Calculated properties

Within r2SCAN, an O atom (bonded to 2 In and 1 Ga; 3.07 Å from the defect) at an O vacancy (charge +2; the missing O was bonded to 2 In, 1 Ga and 1 Zn; nearest metals Zn at 2.5 Å, In at 2.5 Å, Ga at 2.7 Å, In at 2.8 Å and Zn at 3.1 Å) in amorphous-phase InGaZnO₄ (remark: such values missed their lab check; a learned potential made the glass) is found to have a ¹⁷O quadrupolar coupling constant C_Q of 6.15 MHz and a quadrupole asymmetry parameter η of 0.34.